First-principles data

r²SCAN predicts that CsTaCl6 (cesium hexachlorotantalate) (R-3, No. 148) has a formation energy from the elements of -1.84 eV/atom. In experiments on CsTaCl6 (phase not stated), the formation enthalpy is -1410 kJ/mol (single crystal, 298 K).